Calculated properties

According to r2SCAN+U, La$_{4}$Co$_{3}$CrO$_{12}$ [#2] has a V$_{zz}$(Cr) of 0.43 ×10²¹ V/m², an electric field gradient asymmetry η at the chromium nucleus of 0.34, a magnitude of e²qQ/h at the Cr site of 1.54 MHz and a highest nuclear quadrupole resonance frequency of chromium of 0.787 MHz.
At the r2SCAN meta-GGA level, Ba$_{2}$CaZn$_{2}$ [#127] shows a 5p-projected electron count per Ba site in the occupied bands of 6.0, a Ba 5p-band center vs. E$_{F}$ (occupied states) of -14.12 eV, a 3d-projected electron count per Zn site in the occupied bands of 10 and a Zn 3d-band center vs. E$_{F}$ (occupied states) of -7.26 eV.